With r2SCAN, we obtain for Sc4Ir3Al16 (P4/mmm) an unscreened intraband plasma energy of 2.79 eV, a smallest principal Drude plasma energy ħω_p of 1.99 eV, an energy of the lowest-lying plasmon of 16.41 eV, an absorptance averaged over the solar spectrum in the opaque limit of 44 %, a VLT (10 nm film) of 20 % and a width of the hyperbolic region of 0.00 eV. Calculations on Zr5Fe4Zn (P4/mmm) with r2SCAN yield an unscreened intraband plasma energy of 3.03 eV, a smallest principal Drude plasma energy ħω_p of 1.91 eV, an energy of the lowest-lying plasmon of 15.67 eV, an absorptance averaged over the solar spectrum in the opaque limit of 42 %, a VLT (10 nm film) of 21 % and a width of the hyperbolic region of 0.00 eV. With r2SCAN, we obtain for PdBe5 (F-43m) an unscreened intraband plasma energy of 3.27 eV, an energy of the lowest-lying plasmon of 19.40 eV, an absorptance averaged over the solar spectrum in the opaque limit of 51 %, a VLT (10 nm film) of 24 % and a ⟨ε_2^inter⟩ (800–2500 nm) of 18. With r2SCAN, we obtain for MgHf4Zr5 (P4/mmm) an unscreened intraband plasma energy of 4.25 eV, a smallest principal Drude plasma energy ħω_p of 2.82 eV, an energy of the lowest-lying plasmon of 16.35 eV, a plasmonic figure of merit −ε′/ε″ at 633 nm of 0.30, an absorptance averaged over the solar spectrum in the opaque limit of 38 % and a VLT (10 nm film) of 25 %. With r2SCAN, we obtain for YTiTaIr2 (I-4m2) an unscreened intraband plasma energy of 3.75 eV, a smallest principal Drude plasma energy ħω_p of 3.44 eV, an energy of the lowest-lying plasmon of 14.41 eV, an absorptance averaged over the solar spectrum in the opaque limit of 49 %, a VLT (10 nm film) of 32 % and a width of the hyperbolic region of 0.00 eV. Calculations on CoGe4 (P3121) with r2SCAN yield an unscreened intraband plasma energy of 1.89 eV, a smallest principal Drude plasma energy ħω_p of 1.25 eV, an energy of the lowest-lying plasmon of 18.12 eV, an absorptance averaged over the solar spectrum in the opaque limit of 39 %, a VLT (10 nm film) of 9 % and a width of the hyperbolic region of 0.00 eV. Calculations on Fe2Co4Zn2C (I4/mmm) with r2SCAN yield an unscreened intraband plasma energy of 3.70 eV, a smallest principal Drude plasma energy ħω_p of 3.52 eV, an energy of the lowest-lying plasmon of 16.17 eV, a plasmonic figure of merit −ε′/ε″ at 633 nm of 0.14, an absorptance averaged over the solar spectrum in the opaque limit of 43 % and a VLT (10 nm film) of 27 %. With r2SCAN, we obtain for Sc6Sn2Ge (P-62m) an unscreened intraband plasma energy of 1.64 eV, a smallest principal Drude plasma energy ħω_p of 1.10 eV, an energy of the lowest-lying plasmon of 14.51 eV, an absorptance averaged over the solar spectrum in the opaque limit of 53 %, a VLT (10 nm film) of 27 % and a width of the hyperbolic region of 0.00 eV. With r2SCAN, we obtain for YHf2Ga2 (P4/mbm) an unscreened intraband plasma energy of 4.16 eV, a smallest principal Drude plasma energy ħω_p of 3.14 eV, an energy of the lowest-lying plasmon of 14.74 eV, a plasmonic figure of merit −ε′/ε″ at 633 nm of 0.04, an absorptance averaged over the solar spectrum in the opaque limit of 45 % and a VLT (10 nm film) of 38 %. With r2SCAN, we obtain for Fe2CuGa (P4/mmm) an unscreened intraband plasma energy of 6.06 eV, a smallest principal Drude plasma energy ħω_p of 5.86 eV, an energy of the lowest-lying plasmon of 17.05 eV, a plasmonic figure of merit −ε′/ε″ at 633 nm of 0.25, an absorptance averaged over the solar spectrum in the opaque limit of 37 % and a VLT (10 nm film) of 26 %. With r2SCAN, we obtain for ScPd2 (C2/m) an unscreened intraband plasma energy of 4.24 eV, a smallest principal Drude plasma energy ħω_p of 3.92 eV, an energy of the lowest-lying plasmon of 9.86 eV, an absorptance averaged over the solar spectrum in the opaque limit of 48 %, a VLT (10 nm film) of 25 % and a width of the hyperbolic region of 0.00 eV. With r2SCAN, we obtain for SrPdPtP (Imm2) an unscreened intraband plasma energy of 4.40 eV, a smallest principal Drude plasma energy ħω_p of 2.38 eV, an energy of the lowest-lying plasmon of 13.27 eV, an absorptance averaged over the solar spectrum in the opaque limit of 50 %, a VLT (10 nm film) of 36 % and a width of the hyperbolic region of 0.00 eV.